First-principles data

Formula, Space group, Case, Functional, Remark, Surface formation energy [J/m2]
As3 In1 O9, #33, (210) surface, r²SCAN, perhaps lowered by a distortion, 0.63
B10 C10 Li9, #166, (0001) surface, r²SCAN+D4, -, 0.25
Cd1 Cu2 Mg3 Rh2 Sb4, #115, (112) surface, r²SCAN+rVV10, -, 1.22
Mg2CdS3, Cmc21, (010) surface, r²SCAN+rVV10, -, 0.66
B4 N4 O2 Ti1, #143, (0001) surface, r²SCAN, -, 0.06
Cu1 Na2 Sb1 Se4, #82, (001) surface, r²SCAN, -, 0.30
Pt2ZrAl, P63/mmc, (10-11) surface, r²SCAN, -, 2.12
Cu1 Ga2 Rh1, #93, (111) surface, r²SCAN+rVV10, -, 1.66
Ca15 O48 Sb1 Sc1 Se15, #1, (100) surface, r²SCAN, -, 0.24
half-Heusler LiGaSn, -, (111) surface, r²SCAN, -, 0.60
Cs4 S21 Sc14, #12, (001) surface, r²SCAN+rVV10, -, 0.33
YHf2Re6, I41/amd, (116) surface, r²SCAN, -, 2.77